According to MACE-MPA-0 (machine-learned potential), C5 Ge3 Pb1 Si4 Sn3 (Pm, no. 6) has a B$_0$ of 89 GPa.
According to PBE0@PBE, a (010)-oriented ordered In$_{0.5}$Al$_{0.25}$Ga$_{0.25}$P surface (Cm, no. 8) (4.0 Å film) has a calculated E$_g$^dir of 3.569 eV.
At the PBEsol level, C1 O6 Si2 (C2, no. 5) shows a calculated widest gap in the density of states around E$_F$ of 6.175 eV and a calculated E$_{gap}$ (HOMO-LUMO) of 6.175 eV.
At the LAK level, ordered Ga$_{0.2}$Al$_{0.8}$Sb (Imm2, no. 44) (remark: doubtful: it includes the strain energy of another functional's geometry) shows an E$_{form}$ of -0.24 eV atom⁻¹.
According to PBEsol, a (11$\bar{2}$0)-oriented Ag1 Bi1 I1 P1 surface (R3m, no. 160) (4.1 Å film) has a calculated band gap of 0.72 eV.
According to PBEsol, a (001)-cut slab of MoGe$_2$ (molybdenum germanide) (about 8 Å thick, with Al for the outermost Ge) has an E$_{vac}$ − E$_F$ of 3.43 eV.
At the r²SCAN level, a (001)-cut slab of In (about 7 Å thick) (remark: doubtful) shows an electronic density of states near the Fermi level (within about 0.2 eV) of 0.333 states/eV per atom.
At the PBE level, In substituting for Ga in GaAl3PAs3 (R3m) (1 in 4) shows a substitution energy E$_{sub}$ of 0.28 eV.
At the GW (G0W0 from PBEsol) level, antifluorite Li$_2$Se shows a calculated band gap of 4.32 eV.
At the PBEsol level, the (010) surface of Sc$_2$GaN$_3$ (scandium gallium nitride) (Immm, no. 71) (6.7 Å film) shows an average nearest-neighbor distance ⟨d$_{NN}$⟩ of 2.162 Å, a slab thickness between the outermost nuclei of 4.428 Å and a minimum distance between any two atoms of 2.099 Å.
According to r²SCAN+rVV10, a neutral bromine-on-lead antisite (BrPb) (site 2 of 3) in PbBr$_2$ (lead bromide) (P3m1, no. 156) (36-atom cell) has an average outward displacement of the defect's nearest neighbors of 0.090 Å and a displacement d$_{max}$ of the most displaced host atom of 0.630 Å.
At the PBEsol level, a (100)-oriented rutile-type WO$_2$ surface (7.5 Å film) shows an E$_{surf}$ of 1.99 J m-2.
At the PBEsol level, a (110)-oriented L10 NiCu surface (5.2 Å film) shows an E$_{surf}$ of 2.30 J m-2.
At the PBE+D3(BJ) level, an aluminum-for-carbon substitution (AlC) (site 5 of 5) in C5 Si1 (P3m1, no. 156) (under +0.75% of biaxial strain in the (0001) plane ({111} on the underlying cubic axes), 1 in 45) (remark: doubtful: it includes the strain energy of another functional's geometry) shows a substitution energy E$_{sub}$ of 3.05 eV.
According to PW91, an isolated sheet of ordered BiSbSe$_{1.5}$Te$_{1.5}$ has an E$_{vac}$ − E$_{VBM}$ of 5.54 eV.
According to LDA, a (010)-oriented intermetallic WMo$_2$ surface (Cmmm, no. 65) (13.2 Å film) has an E$_{surf}$ of 3.42 J m-2.